DFT results

reaction Mo((CH3)3CN)2(N(CH3)2)2* → Mo(CH3C(CH2)(CH3)N)((CH3)3CN)(N(CH3)2)2* + H* on Si-terminated tetragonal MoSi2(112) by RPBE//rev-vdW-DF2 (remark: this method puts whole depositions too far uphill) → ΔE of reaction with adsorbates at infinite separation -0.62 eV
elementary step Rh(CH2CHCCH2)* + * → Rh* + CH2CHCCH2* on Rh(111) by RPBE//rev-vdW-DF2 (remark: this method puts whole depositions too far uphill) → ΔE of reaction with adsorbates at infinite separation 0.15 eV
(2×1)-reconstructed Si(100) carrying one H on every dimer atom, etch step (*Si)SiF3 → *SiF + SiF2(g) (SiF2 leaving; once the site has reacted with 2 HF), cell area 1.18 nm² by ωB97M-V//r2SCAN+rVV10 (remark: r2SCAN+rVV10 missed its lab check on desorption) → overall reaction energy to the desorbed products 1.92 eV, E_des of the gaseous product 0.38 eV
reaction of adsorbed MoO(NH3)Cl to form adsorbed MoO(HCl)(NH2) at the molybdenum/nitrogen-terminated (001) face of beta-phase Mo2N by optB88-vdW//rev-vdW-DF2 (remark: this method puts whole depositions too far uphill) → ΔE of reaction with adsorbates at infinite separation 2.11 eV